First-principles data

Q: What does r2SCAN give for Nb4N5 (I-4m2)?
A: The G is 199 GPa and the Young's modulus of elasticity is 496 GPa.

Q: What does PBEsol give for WAl12 (Im-3)?
A: The G is 61 GPa and the Young's modulus of elasticity is 152 GPa.

Q: What does r2SCAN+rVV10 give for Cs2HgSnS4 (P21/c)?
A: The G is 7 GPa and the Young's modulus of elasticity is 19 GPa.

Q: What does r2SCAN give for Hf3Co4Si4 (Immm)?
A: The G is 123 GPa and the Young's modulus of elasticity is 304 GPa.

Task: estimate the r2SCAN result for NiPt2 (P-3m1).
Answer: G 92 GPa and Young's modulus of elasticity 243 GPa

Q: What does r2SCAN+rVV10 give for Cd4Te3Se (P-43m)?
A: The G is 14 GPa and the Young's modulus of elasticity is 37 GPa.

Q: What does r2SCAN give for Ac2BeO4 (P21/c)?
A: The G is 56 GPa and the Young's modulus of elasticity is 145 GPa.

Task: estimate the r2SCAN+U result for Co7AuAs16O48 (P1).
Answer: G 79 GPa and Young's modulus of elasticity 204 GPa

Task: estimate the r2SCAN result for NaLiTlMgSbSe4 (P6_3mc).
Answer: G 19 GPa and Young's modulus of elasticity 49 GPa

Q: What does r2SCAN give for K2CdThS4 (P2/m)?
A: The G is 20 GPa and the Young's modulus of elasticity is 52 GPa.

Q: What does r2SCAN+rVV10 give for HgZn2Te3 (Imm2)?
A: The G is 21 GPa and the Young's modulus of elasticity is 54 GPa.

Task: estimate the r2SCAN result for CaLaRu2Ge2 (Pmma).
Answer: G 40 GPa and Young's modulus of elasticity 100 GPa

Measurements on SrO (Fm-3m) find a Young's modulus of 142.3 GPa (300 K, Hill average of single-crystal elastic constants). Measurements on SrO (rock salt, Fm-3m) find a shear modulus of 59.1 GPa (single crystal, 298 K, Hill average from single-crystal constants, ultrasonic pulse).
Q: What does r2SCAN give for strontium oxide (R-3m)?
A: The G is 50 GPa and the Young's modulus of elasticity is 127 GPa.

When CuInTe2 (chalcopyrite, I-42d) is measured, the Young's modulus is 64 GPa (ultrasound).
Task: estimate the r2SCAN+rVV10 result for copper indium telluride (P2_12_12_1).
Answer: G 18 GPa and Young's modulus of elasticity 45 GPa

Task: estimate the r2SCAN result for Ag6SiO4(SO4) (I4_1/amd).
Answer: G 23 GPa and Young's modulus of elasticity 64 GPa

Task: estimate the r2SCAN result for MoPd2 (P2/m).
Answer: G 84 GPa and Young's modulus of elasticity 224 GPa